DFT results

With PBEsol, we obtain for HfNa$_2$O$_3$ in C2/c a shear modulus (Hill average) of 29.89 GPa, a Young's modulus (Hill average) of 77.67 GPa, a Poisson's ratio (Hill average) of 0.299, a longitudinal speed of sound in a polycrystal of 4.518 km/s and a transverse speed of sound in a polycrystal of 2.418 km/s.

Calculations on InAuNi in Imma (uniaxial [010] strain of +3%) with OFR2 yield a density of states within about 0.2 eV of the Fermi level of 0.428 states/eV per atom, an energy relative to the unstrained cell of 3.620 meV/atom and a uniaxial stress, positive in tension of 2.260 GPa.

With PBEsol+DMFT, we obtain for Al$_4$NbZr in F-43m a largest lasting moment of a d shell in the paramagnet of 0.079 μB, a largest instantaneous moment of a d shell of 1.746 μB and a mass enhancement of the quasiparticles of 1.044.

Calculations on Be$_3$HgS$_2$Se$_2$ in Pmm2 with GW (G₀W₀@r2SCAN) yield a computed band gap of 2.68 eV.